{"compound": "Mo(110), with half a layer of O in threefold hollows (2×1)", "system": "band of the bend of OH bonded to three Mo (mixed with the Mo-O stretch of OH bonded to three Mo; the lower in wavenumber of 2 such; one mode per cell) at the reacting site after the step H2O → OH* + H* (H2O dissociates at a bond to H), 1.1 nm² cell", "method": "r2SCAN+rVV10", "remark": "not checked against measurements; the product may have lower forms", "I_IR per cell (E ⊥ surface) [km/mol]": 4.9}
{"compound": "m-HfO2(001), aminated, with bridging NH2 and bridging OH densities of 3.8 and 3.8 per nm² respectively", "system": "band of the Hf-Cl stretch of Cl bonded to Hf (the higher in wavenumber of 2 such; one mode per cell) at the reacting site after the step N-H* + HfCl4 → N-HfCl3* + HCl, cell area 1.1 nm²", "method": "PBEsol", "remark": "not checked against measurements; the product may have lower forms", "I_IR per cell (E ⊥ surface) [km/mol]": 21}
{"compound": "β-Si3N4(0001) covered with NH2 (6.0 nm⁻²) and NH (6.0 nm⁻²)", "system": "band of the rock of CH3 bonded to C (mixed with the C-C stretch of CH3 bonded to C; the 3rd highest in wavenumber of 4 such; 4 modes per cell) at the reacting site after the step N-H* + Mo(NtBu)2(NMe2)2 → N-Mo(NtBu)2(NMe2)* + HNMe2, cell area 1.5 nm²", "method": "PBEsol", "remark": "not checked against measurements; the product may have lower forms; rough, from few k-points", "infrared intensity per cell, sum of the two in-plane polarizations [km/mol]": 25}
{"compound": "bare Ir(111)", "system": "band of the symmetric C-H stretch of CH2 bonded to C and Ir (mixed with the antisymmetric C-H stretch of CH3 bonded to C; one mode per cell) at the reacting site after the step ZnEt2 → ZnEt* + Et*, 1.0 nm² cell", "method": "r2SCAN+rVV10", "remark": "not checked against measurements; noisy force constants; the product may have lower forms", "I_IR per cell (E ⊥ surface) [km/mol]": 1.0}
{"compound": "InGaZnO4 (amorphous, surface OH: 6.9 nm⁻²)", "system": "band of the In-O stretch of O bonded to two Ga and In (mixed with the Ga-O stretch of O bonded to two Ga and In; skeletal bend at Ga bonded to five O; one mode per cell) at the reacting site before the step O-GaMe2* + H2O → O-GaMe(OH)* + CH4 (earlier: GaMe3 binds at O-H and loses Me as CH4), cell area 1.2 nm²", "method": "rev-vdW-DF2", "remark": "not checked against measurements; one small patch, and a learned potential made the glass", "I_IR per cell (E ⊥ surface) [km/mol]": 98}
{"compound": "α-cristobalite SiO2(101) with 4.9 single silanols per nm²", "system": "band of the scissor of CH2 bonded to two C (mixed with the bend of CH bonded to two C and Ru; 2 modes per cell) at the reacting site after the step Ru(chd)(CO)3 → Ru(chd)(CO)2* + CO (chd = 1,3-cyclohexadiene), 1.6 nm² cell", "method": "PBEsol", "remark": "not checked against measurements; the product may have lower forms", "I_IR per cell (E ⊥ surface) [km/mol]": 0.4}
{"compound": "hydroxylated α-Al2O3(0001), with 15.3 bridging OH per nm²", "system": "band of the bend of CH bonded to two C and Ru (mixed with the C-C stretch of CH bonded to two C and Ru; the 4th highest in wavenumber of 7 such; 2 modes per cell) at the reacting site after the step Ru(chd)(CO)3 → Ru(chd)(CO)2* + CO (chd = 1,3-cyclohexadiene), 1.4 nm² cell", "method": "PBEsol", "remark": "not checked against measurements; the product may have lower forms", "I_IR per cell (E ⊥ surface) [km/mol]": 2.3}
{"compound": "clean Ru(0001)", "system": "band of the antisymmetric N-C stretch of CH3 bonded to N (mixed with the rock of CH3 bonded to N; one mode per cell) at the reacting site before the step SiMe3* → SiMe2* + Me* (earlier: SiMe3(NMe2) dissociates at its bond to NMe2), cell area 1.0 nm²", "method": "rev-vdW-DF2", "remark": "not checked against measurements", "I_IR per cell (E ⊥ surface) [km/mol]": 0.0}
{"compound": "hydroxylated h-La2O3(0001) (10.0 OH nm⁻²)", "system": "band of the bend of OH bonded to Hf and two La (the 3rd highest in wavenumber of 4 such; one mode per cell) at the reacting site before the step O-HfCl3* + H2O → O-HfCl2(OH)* + HCl (earlier: HfCl4 binds at O-H and loses Cl as HCl), cell area 1.2 nm²", "method": "PBEsol", "remark": "not checked against measurements; one of several forms of this termination; less sure, as it couples to atoms that were held; rough, from few k-points", "infrared intensity per cell, sum of the two in-plane polarizations [km/mol]": 120}
{"compound": "Ge(111), with one H on each top Ge atom", "system": "band of the antisymmetric Mo-O stretch of O bonded to Mo (one mode per cell) at the reacting site after the step Ge-H* + MoO2Cl2 → Ge-MoO2Cl* + HCl, 1.2 nm² cell", "method": "r2SCAN+rVV10", "remark": "not checked against measurements; the product may have lower forms", "I_IR per cell (E ⊥ surface) [km/mol]": 0.0}
{"compound": "Si(111)–OH at 100% coverage of the Si atop sites", "system": "band of the Mo-O stretch of O bonded to Mo and Si (mixed with the Si-O stretch of O bonded to Mo and Si; bend of OH bonded to Si; one mode per cell) at the reacting site after the step O-H* + MoO2Cl2 → O-MoO2Cl* + HCl, cell area 1.2 nm²", "method": "PBEsol", "remark": "not checked against measurements; an idealized termination; the product may have lower forms; rough, from few k-points", "infrared intensity per cell, sum of the two in-plane polarizations [km/mol]": 100}
{"compound": "clean Ta(110)", "system": "band of the C-H stretch of CH bonded to two C and two Ta (4 modes per cell) at the reacting site after the step RuCp2 → Ru(C5H5)* + C5H5*, cell area 1.2 nm²", "method": "rev-vdW-DF2", "remark": "not checked against measurements; the product may have lower forms", "I_IR per cell (E ⊥ surface) [km/mol]": 1.3}
{"compound": "bare Al(111)", "system": "band of the Mo-F stretch of F bonded to Al and Mo (the 3rd highest in wavenumber of 3 such; one mode per cell) at the reacting site after the step MoF6 → MoF5* + F*, 1.1 nm² cell", "method": "r2SCAN+rVV10", "remark": "not checked against measurements; the product may have lower forms", "I_IR per cell (E ⊥ surface) [km/mol]": 1.3}